First-principles data

compound  symmetry  case  functional  remark  result
amorphous Ga-Zn mixed oxide with a molar Ga-to-Zn ratio of 2:1  -  O atom (bonded to 3 Ga; 2.56 Å from the defect) at interstitial H (charge -1; as H on metal; nearest metals Zn at 1.6 Å, Ga at 1.8 Å, Ga at 2.9 Å, Zn at 3.1 Å and Zn at 3.2 Å)  DFT-r2SCAN  not checked against measurements; a learned potential made the glass; usually not the lowest form at this charge; without the cell's charged background, about 0.2 eV higher per unit of positive charge; with the core hole its sign may differ  O 1s binding energy shift in the initial-state approximation, relative to the O mean in the pristine film 0.08 eV; O 1s binding energy shift without final-state effects, relative to the same atom in the absence of the defect -0.17 eV
the aqueous cleavage of the Si-H bond of Si(OH)3-H by water (helped by NH3)  -  3 further explicit waters, etchant at 1 mol/L, associative path  ωB97M-V/SMD//B3LYP-D4  this method missed its lab check  gas-phase electronic component of the free-energy barrier at 25 °C 33.3 kJ/mol; implicit solvation contribution to the free energy barrier at 25 °C -17.9 kJ/mol; ΔZPE term of the free-energy barrier ΔG‡ at 25 °C 6.6 kJ/mol; thermal enthalpy term in the activation free energy at 25 °C -3.7 kJ/mol; −TΔ‡S (25 °C) 58.5 kJ/mol
Ga7AlAs8  F-43m  Be on Al's site, an ordered alloy  r2SCAN with HSE06 band edges  this method missed its lab check  highest stable charge state 0.00 e; lower limit of the stable charge states -1 e
cubic cadmium(II) telluride  -  cadmium divacancy (v(Cd)–v(Cd)), charge-state-specific ground-state geometry  DD-r2SCAN  not checked against measurements  P_min (q = -2, E_F at VBM), lowest principal value of the elastic dipole tensor P_ij (P > 0 for expansion) -13.1 eV; intermediate principal double-force moment of the defect (elastic dipole, positive = expansive), charge -2, Fermi level at the top of the valence band -8.5 eV; highest elastic dipole principal value for the defect with charge -2, Fermi level at the top of the valence band (expansion positive) -7.6 eV
gas-phase dissociative ionization of MoCl5(thf) forming the MoCl5⁺ ion and neutral tetrahydrofuran plus 2 e⁻  -  thf: tetrahydrofuran  r2SCAN-D4//ωB97X-D3(BJ)  not checked against measurements  thermodynamic threshold (T = 0 K) 9.76 eV
initially bare tetragonal SrTiO3(001), SrO-ended, after replacing 0.8 O per nm² by S  -  1.21 nm² surface cell  r2SCAN+rVV10  -  average Bader charge on added S atoms bonded to 4 Sr and 1 Ti -1.49 e; mean S–Ti interatomic distance for added S bonded to 4 Sr and 1 Ti 2.856 Å; average S–Sr bond distance of added S atoms bonded to 4 Sr and 1 Ti 2.970 Å
amorphous InGaZnO_x (In/Ga/Zn molar ratio 3/1/2)  -  O atom (neighbours Ga at 1.95 Å (which has 4 O), In at 2.15 Å (5 O), In at 2.17 Å (6 O), Zn at 2.28 Å (4 O); 2.02 Å from the defect) at an O vacancy holding one H (charge -1; as H on metal; the missing O was bonded to 1 In and 2 Zn; nearest metals Zn at 1.8 Å, Zn at 2.0 Å, In at 2.1 Å, In at 3.3 Å and Ga at 3.4 Å)  HSE06 on r2SCAN geometries  such values missed their lab check; a learned potential made the glass; it may ionize in a larger cell; metals trap two of the electrons, and in HSE06 such forms are almost never as stable as charge +1  NQCC C_Q for ¹⁷O 2.68 MHz; quadrupolar asymmetry 0.66
uncovered (0001) face of ruthenium  -  C atom (bonded to H, 2 C and Mo, and to Ru of the surface; C-C 1.43 Å, C-Mo 2.38 Å, C-surface Ru 2.49 Å) of intact adsorbed Mo(C6H6)2, surface coverage 0.99 nm⁻²  r2SCAN on r2SCAN+rVV10 geometries  partly dissociated, with a bond stretched by over 18%; at best metastable, as a reacted form is lower  C Bader charge (ground state) -0.23 e; Bader charge of C with the core hole (hole charge included) -1.30 e; adsorbate Bader electron gain in the core-hole state (overstates charge transfer) 0.85
amorphous InGaZnO_x (In/Ga/Zn molar ratio 3/2/1)  -  O atom (bonded to 2 In, 1 Ga and 1 Zn at 1.90 to 2.28 Å) (the lower in coupling of 2 such), pristine, quenched model 5  HSE06 on r2SCAN geometries  such values missed their lab check; a learned potential made the glass  NQCC C_Q for ¹⁷O -3.09 MHz
an N vacancy with added 2 H near the interface of Si3N4 on the polar faces of GaN  -  1.4 Å into the GaN from interface 1, the Ga face, (0001), of GaN against Si3N4  DFT-r2SCAN  one site in one model; a metastable level in HSE06; the passivant doesn't stay bonded at the defect; its depth differs with its charge; the same calculation in HSE06 missed its lab check  (+3/+2) charge transition level above the VBM of GaN 1.51 eV; (+2/+1) charge transition level above the VBM of GaN 1.19 eV
adsorbed H2 on Al-terminated Al3Ta(110) carrying 15.8 pre-adsorbed Ta per nm²  -  surface cell area 1.4 nm²  rev-vdW-DF2  an adsorbed state may be short-lived; it may split as it lands  Bader net charge Q_ads -0.12 e; adsorption-induced work function change -0.04 eV; highest-frequency harmonic mode of the adsorbate 3227 1/cm
amorphous Ga-Zn mixed oxide with a molar Ga-to-Zn ratio of 1:5  -  Zn atom (bonded to 4 O at 1.95 to 2.08 Å), pristine, quenched model 6  HSE06 on r2SCAN geometries  such values missed their lab check; a learned potential made the glass  ⁶⁷Zn quadrupolar coupling constant C_Q -11.5 MHz
amorphous In-Ga mixed oxide with a molar In-to-Ga ratio of 1:1  -  O atom (bonded to 2 In and 1 Ga; 3.53 Å from the defect) at interstitial H (charge -1; as H on metal; nearest metals In at 1.8 Å, In at 2.0 Å, Ga at 3.1 Å, Ga at 3.5 Å and Ga at 3.7 Å)  DFT-r2SCAN  such values missed their lab check; a learned potential made the glass; usually not the lowest form at this charge  NQCC C_Q for ¹⁷O 6.18 MHz; quadrupolar asymmetry 0.19
amorphous Ga-Zn mixed oxide with a molar Ga-to-Zn ratio of 1:1  -  O atom (bonded to 2 Ga and 1 Zn; 2.69 Å from the defect) at an O vacancy holding two H (charge 0; as two H on metals; the missing O was bonded to 2 Ga and 1 Zn; nearest metals Ga at 1.8 Å, Ga at 2.1 Å, Zn at 2.1 Å, Ga at 3.5 Å and Zn at 3.7 Å)  DFT-r2SCAN  such values missed their lab check; a learned potential made the glass  NQCC C_Q for ¹⁷O 4.37 MHz; quadrupolar asymmetry 0.80
nickel monosilicide  #62  randomly placed Al atoms on Si sites, c = 6.2/100 per lattice site, or 12% relative to Si sites only  LDA on PBEsol geometries  -  Fermi-level DOS per atom 0.23 states/(eV atom)
gaseous Ti(C5Me5)  -  name: (pentamethylcyclopentadienyl)titanium  G0W0@ωB97X-D3(BJ)//ωB97X-D3(BJ)  not checked against measurements; a ground state's spin is unsure  BE of occupied level 7 (levels counted from the highest, degeneracies grouped) 12.6 eV; BE of occupied level 8 (levels counted from the highest, degeneracies grouped) 13.4 eV; BE of occupied level 9 (levels counted from the highest, degeneracies grouped) 14.0 eV; BE of occupied level 10 (levels counted from the highest, degeneracies grouped) 14.6 eV; BE of occupied level 11 (levels counted from the highest, degeneracies grouped) 14.8 eV; BE of occupied level 12 (levels counted from the highest, degeneracies grouped) 15.2 eV